Simulation summary

| crystal | space group | system | theory | average nearest-neighbour interatomic distance [Å] | slab thickness d between the centres of the outermost atoms [Å] | smallest interatomic separation [Å] |
|---|---|---|---|---|---|---|
| YHf2Rh3(101) surface | P4/mmm | 9.2 Å thick | r²SCAN | 2.681 | 7.832 | 2.565 |
| ScZr2Bi(010) surface | Cmcm | 10.4 Å thick | r²SCAN | 3.051 | 7.304 | 3.051 |
| Mo3Cr4 | I4/mmm | (110) surface, 8.4 Å film | r²SCAN | 2.429 | 6.453 | 2.342 |
| LiAgSO4(100) surface | I-4 | 12.7 Å thick | HSE06 | 1.657 | 12.26 | 1.454 |